| Formula | Space group | Functional | Density [g/cm³] | Energy above competing phases [meV/atom] | Cohesive energy [eV/atom] | States at Fermi level [per eV per atom] |
|---|---|---|---|---|---|---|
| Sn$_3$In$_3$Au$_6$Mg$_3$Li$_7$Na$_2$ | P3m1 | r2SCAN+rVV10 | 7.79 | 45 | 2.96 | 0.21 |